| compound | space group | functional | median of the energy distribution of optical transitions [eV] |
|---|---|---|---|
| SrPbBaBN3 | I4/mmm | r2SCAN | 3.990 |